Computed values

Rb4MoS4 (P-43m), shear strain of +1.2% between the [110] and [001] directions by r2SCAN meta-GGA → average distance from each atom to its closest neighbor 2.783 angstrom, minimum first-shell coordination distance d_min of Mo 2.317 angstrom, longest Mo bond length in the first coordination shell 2.318 angstrom
C10H4Cl5NO2S (P-1), -3% uniaxial strain along [001] by rVV10 → conduction-band effective mass 3.71 m0
Al3B3P4As2 (P3m1) by HSE06 hybrid DFT (remark: without LO-TO splitting) → ω_max(Γ) 770 1/cm
SrPt3B (P4mm) by DFT (PBEsol) → V/N 16.2 A^3/atom